BEEF-vdW predicts that RhCo2 (No. 227) has a second-order elastic constant C44 of 93.18 GPa, a maximum spin magnetic moment on a single atom of 1.887 Bohr magnetons, an isotropic Poisson ratio (VRH) of 0.312, an isotropic aggregate V_P of 5.663 km/s, a polycrystalline transverse sound velocity of 2.962 km/s and a Θ_D (elastic) of 426.1 K.
MACE-MPA-0 (machine-learned potential) predicts that Sc4SbS3 (No. 139) has a second-order elastic constant C44 of 34.42 GPa, an isotropic Poisson ratio (VRH) of 0.246, an isotropic aggregate V_P of 5.908 km/s, a polycrystalline transverse sound velocity of 3.431 km/s and a Θ_D (elastic) of 418.9 K.